1. fluorinated monoclinic HfO2(001), with 7.6 bridging F per nm², O atom (bonded to H and C, and to Hf of the surface; donating an H bond to O) of intact adsorbed EtOH, coverage 0.95 per nm²: HSE06 ΔSCF on r2SCAN+rVV10 geometries (remark: its lab check passed, but had no case like this; one of several forms of this termination; the surface is metastable, as it has a lower form) core-level O 1s binding energy (from the vacuum level of the adsorbate-free surface, calibrated to one measured line) 539.17 eV, core-level O 1s binding-energy shift (relative to the substrate's own line) 2.69 eV
2. Ta2Si (space group I4/mcm), free-standing 0.98 nm diameter [001] nanowire, 24 atoms per repeat, as Ta16Si8, 300 K, current along the wire: RPBE on rescaled r2SCAN geometries (remark: not checked against measurements; partly reconstructed from the ideal cut; functionals differ widely on its moments) ballistic conductance (Fermi level shifted by -0.2 eV) 3.04 G₀, ballistic conductance (Fermi level shifted by -0.1 eV) 2.71 G₀, ballistic conductance (Fermi level shifted by +0.1 eV) 2.94 G₀, ballistic conductance (Fermi level shifted by +0.2 eV) 2.81 G₀